Calculated properties

Task: estimate the r²SCAN result for Nb₆InSb [Pm3̄].
Answer: total spin moment M_spin with spin–orbit coupling (SOC) 0.18 μB per formula unit

Task: estimate the r²SCAN result for Ra₂HgF₈ [Immm].
Answer: total spin moment M_spin with spin–orbit coupling (SOC) 0.67 μB per formula unit